First-principles data

SrLaNi2N2 (space group Pmn21) / DFT-r2SCAN / ρ_calc 6.03 g/cm3 / signed distance to the hull of all other phases (positive above) 38 meV per atom / crystal binding energy relative to isolated atoms 4.89 eV per atom / density of states at the Fermi energy 0.33 per eV per atom
zinc-doped GaAs with a dopant concentration of 10^19.25 cm⁻³, annealed at 475 °C after growth at 875 °C, an anion share of 0.5 and a hydrogen partial pressure of 10^−1 bar / VASP (PBEsol) / log10 of the free hole concentration p in cm⁻³ 19.25 / log₁₀ of the concentration of compensating charges in cm⁻³ 14.31 / log₁₀(solubility/cm⁻³) 20.70 / supersaturation of the dopant -0.753 eV